## SnP3 [R-3m], at 8 GPa
PBEsol results
N(E) within ~0.2 eV of E_F: 0.183 states/eV per atom

## rock-salt ScBi [Fm-3m, #225], uniaxial [111] strain of -0.5%
PBEsol results
average volume per atom: 26.2 Å³ per atom

## orthorhombic PtCo3Si4 [Amm2, #38]
MACE-MPA-0 (machine-learned potential) results
arithmetic mean of the Voigt and Reuss shear moduli: 65.53 GPa
Young's modulus E in the Hill approximation: 173.6 GPa
Poisson's ratio (Voigt–Reuss–Hill average): 0.325
polycrystalline longitudinal sound velocity: 5.489 km s⁻¹
transverse elastic wave velocity in the polycrystal: 2.797 km s⁻¹
Θ_D (elastic): 407.6 K

## hexagonal PbHfSi3O9 [P-6c2, #188]
r2SCAN results
direction-averaged hole mass m_h (harmonic mean): 1.152 m₀